Relaxed structures from a DFT study of interstitial C at the Frank partial of vacancy type in Si (Fd-3m)

They can include metastable forms and reference structures, such as a clean host or a free molecule. Learned potentials proposed many of the starting structures, and made any amorphous part.

The defect in the dipole's cell (CSi616), relaxed in r2SCAN:
617
Lattice="21.269 -20.057 -2.2998 19.0102 20.057 1.6686 0 0 15.3992" pbc="T T T"
Si 34.034 -6.048 -0.566
Si 34.043 -3.654 -0.573
Si 36.276 -2.792 -0.594
Si 31.856 -7.048 -0.529
Si 29.586 -3.188 -0.528
Si 22.998 -13.388 -0.357
Si 23.028 -11.037 -0.366
Si 29.716 -10.597 -0.444
Si 25.257 -10.169 -0.398
Si 25.288 -7.813 -0.405
Si 20.733 -7.305 -0.368
Si 27.482 -6.827 -0.447
Si 20.723 -5 -0.374
Si 27.512 -4.462 -0.442
Si 16.346 -4.169 -0.355
Si 22.92 -4.226 -0.391
Si 22.71 -1.949 -0.381
Si 18.612 -1.138 -0.392
Si 24.809 -1.128 -0.393
Si 29.528 -0.736 -0.443
Si 18.437 -17.278 -0.314
Si 20.711 -16.525 -0.331
Si 20.741 -14.175 -0.331
Si 16.189 -13.321 -0.286
Si 16.201 -10.96 -0.286
Si 18.482 -10.344 -0.326
Si 18.495 -8.026 -0.341
Si 14.022 -6.881 -0.293
Si 14.04 -4.547 -0.335
Si 11.763 -9.714 -0.184
Si 11.733 -7.326 -0.158
Si 7.362 -6.053 -0.077
Si 7.395 -3.635 -0.037
Si 9.665 -2.886 -0.046
Si 0.571 0.392 0.038
Si 2.82 -0.38 0.055
Si 7.315 0.439 0.136
Si 9.551 -0.349 0.241
Si 27.752 -0.091 1.106
Si 13.185 -1.369 1.262
Si 33.057 -0.437 1.313
Si 39.699 -0.378 1.323
Si 30.86 0.371 1.302
Si 37.449 0.394 1.313
Si 30.726 -6.32 1.408
Si 30.741 -3.892 1.402
Si 32.927 -2.872 1.361
Si 15.463 -1.139 1.414
Si 30.637 2.899 1.427
Si 32.897 3.66 1.4
Si 32.926 6.077 1.43
Si 26.372 -13.256 1.54
Si 26.4 -10.88 1.525
Si 28.581 -9.879 1.488
Si 28.616 -7.489 1.482
Si 24.117 -7.159 1.525
Si 24.108 -4.838 1.528
Si 26.299 -3.929 1.483
Si 19.641 -1.918 1.539
Si 26.059 -1.652 1.467
Si 15.436 1.126 1.514
Si 28.557 7.354 1.51
Si 28.525 9.743 1.531
Si 21.862 -17.286 1.592
Si 24.121 -16.489 1.578
Si 17.323 -14.123 1.632
Si 24.144 -14.126 1.566
Si 19.599 -13.424 1.6
Si 19.624 -11.087 1.595
Si 21.876 -10.323 1.564
Si 15.115 -10.092 1.647
Si 21.893 -7.993 1.554
Si 15.113 -7.748 1.627
Si 17.403 -7.239 1.588
Si 17.427 -4.941 1.57
Si 19.647 -4.224 1.558
Si 12.97 -3.655 1.589
Si 21.791 -1.149 1.58
Si 21.74 1.152 1.639
Si 17.544 1.948 1.581
Si 23.953 4.187 1.631
Si 19.561 5.005 1.65
Si 26.266 6.913 1.61
Si 21.788 8.041 1.643
Si 21.802 10.359 1.648
Si 24.083 10.984 1.617
Si 24.096 13.345 1.631
Si 12.842 -10.641 1.724
Si 23.896 1.912 1.713
Si 17.361 4.227 1.664
Si 12.775 4.42 1.732
Si 26.253 4.581 1.655
Si 19.55 7.312 1.666
Si 14.992 7.807 1.71
Si 15.024 10.167 1.721
Si 17.252 11.043 1.689
Si 17.281 13.396 1.696
Si 19.536 14.188 1.671
Si 19.565 16.538 1.684
Si 21.838 17.293 1.671
Si 8.417 -6.996 1.832
Si 10.661 -6.368 1.792
Si 10.665 -3.949 1.837
Si 12.803 6.798 1.753
Si 10.564 10.602 1.779
Si 3.978 -3.549 1.919
Si 6.249 -2.802 1.905
Si 10.694 3.144 1.931
Si 6.232 3.66 1.939
Si 6.242 6.054 1.912
Si 8.421 7.055 1.879
Si 6.196 -0.388 2.035
Si 3.959 0.408 1.991
Si 3.996 2.801 1.952
Si 10.567 0.678 2.222
C 28.316 0.341 2.753
Si 12.61 -0.121 3.13
Si 29.795 -0.582 3.215
Si 34.145 0.409 3.247
Si 31.867 -7.06 3.324
Si 34.044 -6.053 3.287
Si 34.062 -3.659 3.28
Si 29.588 -3.112 3.309
Si 36.293 -2.789 3.262
Si 36.361 -0.394 3.256
Si 34.042 2.824 3.314
Si 36.308 3.571 3.291
Si 29.717 -10.598 3.407
Si 25.291 -7.8 3.447
Si 27.477 -6.785 3.411
Si 27.509 -4.402 3.416
Si 16.465 -1.901 3.356
Si 18.61 -1.138 3.446
Si 14.225 1.583 3.432
Si 29.654 3.971 3.376
Si 29.638 6.391 3.407
Si 31.877 7.027 3.37
Si 18.446 -17.275 3.542
Si 20.717 -16.522 3.523
Si 20.745 -14.172 3.521
Si 23.001 -13.384 3.495
Si 23.031 -11.032 3.485
Si 18.489 -10.335 3.525
Si 25.259 -10.159 3.454
Si 18.508 -8.015 3.51
Si 20.749 -7.289 3.484
Si 20.748 -4.978 3.48
Si 14.041 -4.547 3.514
Si 16.347 -4.169 3.494
Si 22.952 -4.198 3.466
Si 22.875 -1.907 3.484
Si 25.022 -1.113 3.487
Si 18.562 1.162 3.5
Si 20.709 1.933 3.549
Si 25.179 7.779 3.538
Si 25.174 10.122 3.533
Si 27.449 10.673 3.471
Si 16.194 -13.316 3.566
Si 16.207 -10.954 3.565
Si 14.023 -6.881 3.557
Si 25.027 1.148 3.594
Si 27.347 3.677 3.571
Si 13.975 3.867 3.631
Si 20.659 4.239 3.566
Si 16.164 4.82 3.599
Si 22.876 4.959 3.556
Si 16.16 7.147 3.625
Si 22.892 7.258 3.56
Si 18.386 7.997 3.596
Si 18.404 10.329 3.607
Si 20.657 11.101 3.578
Si 20.683 13.44 3.589
Si 16.135 14.138 3.625
Si 22.96 14.146 3.563
Si 16.157 16.502 3.628
Si 18.414 17.302 3.612
Si 11.764 -9.712 3.666
Si 11.733 -7.324 3.692
Si 11.666 7.494 3.691
Si 11.703 9.883 3.695
Si 13.882 10.887 3.652
Si 13.909 13.263 3.653
Si 7.361 -6.052 3.772
Si 7.394 -3.634 3.813
Si 9.663 -2.886 3.804
Si 9.548 3.892 3.85
Si 9.561 6.322 3.802
Si 2.818 -0.379 3.905
Si 0.57 0.394 3.89
Si 27.351 1.349 3.889
Si 7.366 2.875 3.867
Si 7.311 0.439 3.985
Si 9.546 -0.349 4.089
Si 13.188 -1.37 5.109
Si 30.859 0.373 5.125
Si 30.728 -6.323 5.25
Si 30.74 -3.898 5.212
Si 32.926 -2.876 5.204
Si 33.052 -0.44 5.154
Si 39.72 -0.379 5.19
Si 37.482 0.397 5.19
Si 28.579 -9.877 5.335
Si 28.616 -7.486 5.325
Si 15.468 -1.139 5.26
Si 30.644 2.906 5.279
Si 32.903 3.665 5.255
Si 32.932 6.082 5.281
Si 28.563 7.353 5.35
Si 21.862 -17.287 5.447
Si 24.121 -16.489 5.431
Si 24.144 -14.126 5.418
Si 26.372 -13.256 5.39
Si 19.628 -11.082 5.445
Si 26.4 -10.88 5.374
Si 21.881 -10.314 5.414
Si 21.903 -7.981 5.406
Si 17.403 -7.239 5.436
Si 24.13 -7.135 5.379
Si 17.427 -4.941 5.418
Si 24.134 -4.806 5.386
Si 19.647 -4.223 5.405
Si 26.324 -3.856 5.37
Si 12.97 -3.656 5.437
Si 19.652 -1.917 5.364
Si 21.806 -1.151 5.396
Si 15.437 1.126 5.357
Si 17.546 1.949 5.416
Si 28.528 9.741 5.378
Si 17.324 -14.122 5.484
Si 19.6 -13.421 5.451
Si 15.114 -10.093 5.497
Si 15.113 -7.748 5.476
Si 26.141 -1.558 5.484
Si 21.771 1.149 5.455
Si 23.939 1.894 5.493
Si 17.361 4.227 5.51
Si 23.963 4.174 5.469
Si 26.261 4.575 5.479
Si 19.56 5.006 5.492
Si 26.273 6.909 5.454
Si 19.549 7.313 5.512
Si 21.787 8.041 5.487
Si 21.801 10.361 5.495
Si 17.251 11.045 5.537
Si 24.081 10.988 5.463
Si 24.095 13.348 5.478
Si 17.281 13.397 5.545
Si 19.536 14.19 5.52
Si 19.564 16.54 5.534
Si 21.837 17.295 5.521
Si 12.84 -10.643 5.574
Si 10.661 -6.367 5.641
Si 12.773 4.422 5.58
Si 12.802 6.8 5.602
Si 14.991 7.809 5.558
Si 15.023 10.168 5.57
Si 10.569 10.594 5.631
Si 8.417 -6.996 5.68
Si 10.666 -3.948 5.686
Si 8.421 7.054 5.729
Si 3.977 -3.547 5.77
Si 6.248 -2.801 5.756
Si 3.954 0.408 5.845
Si 3.995 2.801 5.804
Si 10.693 3.144 5.78
Si 6.231 3.66 5.79
Si 6.242 6.054 5.762
Si 6.194 -0.388 5.887
Si 27.742 0.141 5.92
Si 10.565 0.678 6.067
Si 29.741 -0.672 6.915
Si 12.607 -0.121 6.973
Si 34.041 -6.051 7.137
Si 34.054 -3.657 7.13
Si 29.605 -3.146 7.133
Si 36.288 -2.79 7.112
Si 36.344 -0.396 7.109
Si 34.121 0.404 7.096
Si 36.306 3.571 7.143
Si 31.865 -7.057 7.17
Si 16.479 -1.9 7.198
Si 34.039 2.821 7.166
Si 29.628 3.977 7.223
Si 31.872 7.025 7.219
Si 22.998 -13.385 7.345
Si 23.03 -11.032 7.335
Si 29.717 -10.597 7.254
Si 25.259 -10.16 7.304
Si 25.294 -7.8 7.298
Si 20.739 -7.298 7.334
Si 27.485 -6.797 7.263
Si 20.734 -4.991 7.329
Si 27.519 -4.42 7.273
Si 16.348 -4.168 7.341
Si 22.934 -4.215 7.315
Si 22.768 -1.934 7.348
Si 18.628 -1.138 7.283
Si 18.569 1.162 7.33
Si 14.219 1.584 7.272
Si 29.628 6.397 7.257
Si 27.449 10.673 7.318
Si 18.434 -17.278 7.397
Si 20.71 -16.525 7.375
Si 20.742 -14.174 7.372
Si 16.185 -13.323 7.415
Si 16.201 -10.96 7.414
Si 18.482 -10.342 7.374
Si 18.5 -8.023 7.359
Si 14.023 -6.879 7.406
Si 14.041 -4.545 7.363
Si 24.875 -1.109 7.375
Si 20.716 1.934 7.364
Si 27.32 3.69 7.413
Si 20.656 4.24 7.407
Si 16.163 4.823 7.445
Si 22.873 4.956 7.39
Si 22.892 7.257 7.401
Si 25.176 7.789 7.373
Si 18.384 7.999 7.442
Si 25.173 10.13 7.376
Si 20.656 11.104 7.425
Si 20.682 13.442 7.439
Si 22.958 14.148 7.412
Si 11.763 -9.712 7.515
Si 11.733 -7.324 7.541
Si 24.835 1.156 7.497
Si 13.975 3.869 7.477
Si 16.158 7.15 7.472
Si 11.669 7.491 7.543
Si 11.706 9.88 7.548
Si 18.403 10.331 7.455
Si 13.885 10.884 7.505
Si 13.913 13.26 7.508
Si 16.139 14.136 7.479
Si 16.163 16.499 7.484
Si 18.419 17.301 7.467
Si 7.361 -6.052 7.621
Si 7.395 -3.634 7.662
Si 9.664 -2.885 7.653
Si 27.104 1.403 7.731
Si 7.368 2.875 7.717
Si 9.55 3.891 7.701
Si 9.562 6.321 7.652
Si 2.819 -0.38 7.765
Si 0.571 0.393 7.758
Si 7.315 0.439 7.835
Si 9.551 -0.348 7.94
Si 30.721 0.367 8.902
Si 13.188 -1.368 8.953
Si 32.955 -0.427 8.974
Si 39.693 -0.379 9.049
Si 30.723 -6.322 9.096
Si 30.736 -3.891 9.065
Si 32.911 -2.866 9.05
Si 15.466 -1.137 9.097
Si 37.438 0.394 9.055
Si 30.613 2.911 9.119
Si 32.884 3.655 9.103
Si 32.921 6.075 9.129
Si 26.372 -13.257 9.239
Si 26.4 -10.881 9.224
Si 28.581 -9.883 9.185
Si 28.618 -7.494 9.177
Si 24.124 -7.14 9.227
Si 24.124 -4.813 9.233
Si 26.313 -3.863 9.211
Si 19.619 -1.923 9.228
Si 15.432 1.128 9.193
Si 17.537 1.951 9.243
Si 28.554 7.357 9.2
Si 28.525 9.745 9.228
Si 21.864 -17.288 9.294
Si 24.122 -16.489 9.279
Si 17.312 -14.13 9.333
Si 24.144 -14.127 9.266
Si 19.592 -13.427 9.301
Si 19.622 -11.088 9.295
Si 21.877 -10.319 9.264
Si 15.109 -10.097 9.346
Si 21.897 -7.986 9.255
Si 15.108 -7.752 9.326
Si 17.398 -7.244 9.287
Si 17.42 -4.946 9.268
Si 19.638 -4.228 9.255
Si 12.969 -3.654 9.286
Si 26.061 -1.573 9.316
Si 21.762 -1.15 9.273
Si 21.671 1.15 9.319
Si 23.935 4.197 9.323
Si 26.232 4.61 9.306
Si 19.557 5.009 9.336
Si 26.257 6.935 9.294
Si 21.785 8.043 9.328
Si 21.8 10.362 9.34
Si 24.08 10.992 9.309
Si 24.094 13.351 9.326
Si 12.835 -10.646 9.423
Si 23.802 1.927 9.38
Si 17.359 4.229 9.355
Si 12.777 4.419 9.432
Si 19.547 7.315 9.357
Si 14.994 7.806 9.411
Si 15.025 10.166 9.423
Si 17.253 11.043 9.39
Si 17.282 13.396 9.399
Si 19.537 14.188 9.373
Si 19.565 16.538 9.389
Si 21.838 17.294 9.374
Si 8.417 -6.995 9.53
Si 10.661 -6.367 9.491
Si 10.665 -3.948 9.536
Si 12.805 6.797 9.454
Si 10.569 10.596 9.481
Si 3.979 -3.55 9.621
Si 6.251 -2.802 9.606
Si 10.697 3.142 9.63
Si 6.233 3.66 9.639
Si 6.243 6.054 9.612
Si 8.421 7.055 9.578
Si 6.2 -0.389 9.737
Si 27.674 0.122 9.657
Si 3.963 0.407 9.695
Si 3.998 2.8 9.654
Si 10.575 0.676 9.921
Si 29.646 -0.674 10.747
Si 12.622 -0.121 10.827
Si 31.859 -7.052 11.02
Si 34.033 -6.044 10.988
Si 34.037 -3.646 10.982
Si 29.578 -3.146 10.981
Si 36.271 -2.788 10.963
Si 16.445 -1.904 11.048
Si 36.257 -0.394 10.967
Si 33.986 0.397 10.963
Si 34.006 2.815 11.021
Si 36.286 3.561 10.994
Si 29.72 -10.604 11.102
Si 25.289 -7.804 11.146
Si 27.479 -6.803 11.11
Si 27.506 -4.427 11.117
Si 18.583 -1.136 11.133
Si 14.24 1.582 11.128
Si 29.604 3.979 11.071
Si 29.62 6.399 11.108
Si 31.865 7.021 11.068
Si 18.436 -17.28 11.238
Si 20.711 -16.526 11.22
Si 20.741 -14.175 11.219
Si 22.997 -13.386 11.193
Si 23.028 -11.034 11.184
Si 18.477 -10.347 11.224
Si 25.257 -10.163 11.153
Si 18.495 -8.028 11.209
Si 20.735 -7.303 11.183
Si 20.727 -4.996 11.179
Si 14.035 -4.549 11.213
Si 16.34 -4.172 11.191
Si 22.928 -4.222 11.165
Si 22.758 -1.942 11.206
Si 24.867 -1.118 11.239
Si 18.503 1.163 11.182
Si 20.631 1.945 11.216
Si 27.288 3.739 11.229
Si 22.857 4.978 11.246
Si 25.164 7.801 11.221
Si 25.169 10.138 11.226
Si 27.447 10.674 11.169
Si 16.174 -13.332 11.265
Si 16.194 -10.967 11.264
Si 14.018 -6.883 11.256
Si 24.759 1.148 11.325
Si 13.978 3.865 11.329
Si 20.642 4.25 11.258
Si 16.167 4.817 11.297
Si 16.163 7.144 11.324
Si 22.879 7.274 11.252
Si 18.388 7.994 11.294
Si 18.405 10.327 11.307
Si 20.659 11.098 11.277
Si 20.685 13.437 11.29
Si 16.136 14.137 11.33
Si 22.961 14.144 11.264
Si 16.155 16.501 11.336
Si 18.413 17.3 11.319
Si 11.76 -9.715 11.365
Si 11.73 -7.327 11.391
Si 27.019 1.461 11.409
Si 11.669 7.491 11.393
Si 11.705 9.881 11.398
Si 13.884 10.886 11.356
Si 13.909 13.264 11.359
Si 7.362 -6.053 11.472
Si 7.396 -3.635 11.513
Si 9.666 -2.886 11.504
Si 9.552 3.89 11.549
Si 9.564 6.32 11.5
Si 2.823 -0.382 11.609
Si 0.576 0.392 11.598
Si 7.37 2.874 11.566
Si 7.318 0.438 11.685
Si 9.554 -0.349 11.79
Si 13.19 -1.368 12.813
Si 30.713 -6.32 12.946
Si 30.719 -3.886 12.921
Si 32.889 -2.87 12.91
Si 32.807 -0.434 12.875
Si 39.696 -0.381 12.878
Si 30.443 0.36 12.855
Si 37.444 0.392 12.871
Si 28.582 -9.892 13.03
Si 28.616 -7.507 13.02
Si 15.47 -1.139 12.964
Si 30.559 2.914 12.987
Si 32.854 3.639 12.957
Si 32.906 6.065 12.981
Si 21.862 -17.288 13.141
Si 24.121 -16.491 13.127
Si 24.143 -14.128 13.115
Si 19.595 -13.425 13.148
Si 26.371 -13.26 13.087
Si 19.624 -11.085 13.143
Si 26.399 -10.886 13.071
Si 21.879 -10.316 13.112
Si 21.9 -7.983 13.104
Si 17.394 -7.247 13.136
Si 24.129 -7.135 13.077
Si 17.414 -4.95 13.117
Si 24.128 -4.804 13.081
Si 19.63 -4.232 13.103
Si 26.325 -3.851 13.059
Si 12.97 -3.654 13.137
Si 19.581 -1.927 13.068
Si 26.124 -1.547 13.144
Si 21.714 -1.148 13.102
Si 15.438 1.126 13.065
Si 21.607 1.152 13.146
Si 17.546 1.948 13.131
Si 26.248 6.944 13.138
Si 28.549 7.354 13.054
Si 28.522 9.742 13.079
Si 17.317 -14.127 13.18
Si 15.107 -10.099 13.196
Si 15.105 -7.755 13.175
Si 23.723 1.943 13.192
Si 17.36 4.226 13.213
Si 23.927 4.208 13.169
Si 26.226 4.623 13.157
Si 19.558 5.007 13.197
Si 19.548 7.313 13.215
Si 21.786 8.043 13.191
Si 21.801 10.361 13.197
Si 17.253 11.041 13.239
Si 24.082 10.986 13.166
Si 24.096 13.346 13.18
Si 17.282 13.393 13.247
Si 19.537 14.186 13.222
Si 19.566 16.536 13.236
Si 21.839 17.292 13.222
Si 12.833 -10.649 13.273
Si 10.662 -6.368 13.341
Si 27.664 0.28 13.322
Si 12.778 4.418 13.282
Si 12.805 6.796 13.303
Si 14.995 7.805 13.26
Si 15.025 10.165 13.272
Si 10.566 10.598 13.329
Si 8.417 -6.997 13.381
Si 10.666 -3.949 13.386
Si 8.423 7.05 13.426
Si 3.979 -3.55 13.47
Si 6.251 -2.802 13.455
Si 3.963 0.407 13.542
Si 3.998 2.8 13.502
Si 10.696 3.144 13.481
Si 6.233 3.659 13.488
Si 6.244 6.052 13.46
Si 6.201 -0.389 13.585
Si 10.57 0.678 13.771
Si 12.612 -0.121 14.68
Si 36.296 -0.4 14.777
Si 34.052 0.401 14.753
Si 36.296 3.566 14.835
Si 16.467 -1.9 14.912
Si 34.024 2.816 14.858
Si 29.606 3.973 14.948
Si 31.863 7.019 14.92
Si 14.227 1.582 14.984
Si 29.618 6.395 14.964
Si 27.448 10.672 15.021
Si 24.672 1.138 15.103
Si 18.553 1.163 15.062
Si 26.892 1.522 15.086
Si 20.696 1.936 15.114
Si 27.285 3.772 15.087
Si 20.652 4.242 15.117
Si 22.868 4.965 15.11
Si 22.888 7.264 15.112
Si 25.175 7.782 15.088
Si 18.387 7.995 15.147
Si 25.173 10.125 15.083
Si 20.658 11.1 15.129
Si 20.684 13.438 15.14
Si 22.961 14.144 15.114
Si 13.976 3.867 15.181
Si 16.165 4.819 15.151
Si 16.161 7.146 15.176
Si 11.668 7.492 15.242
Si 11.703 9.883 15.246
Si 18.405 10.328 15.158
Si 13.882 10.886 15.203
Si 13.907 13.263 15.204
Si 16.135 14.136 15.176
Si 16.154 16.499 15.179
Si 18.412 17.299 15.164
Si 7.368 2.875 15.416
Si 9.55 3.891 15.4
Si 9.562 6.322 15.352
